Crystal, Space group, System, Method, Result
ZrRhPdAu, "Pmmm, No. 47", -0.8% uniaxial deformation along [010], DFT (PBEsol), volume per atom 16 Å3/atom
MgTe, "R3m, No. 160", biaxially strained by -1% in the (0001) plane, r2SCAN meta-GGA, relative change in the (0001) interplanar spacing 0.805 %